DFT results

We ran GGA-PBEsol on cubic Mn4 Os1 Ta1 in F$\bar{4}$3m, #216 and found that its polycrystalline Poisson's ratio ν (Hill average) is 0.297, its speed of sound (longitudinal, polycrystalline) is 6.169 km s⁻¹, its polycrystalline shear wave velocity is 3.316 km s⁻¹ and its Debye temperature from elastic constants is 481.3 K.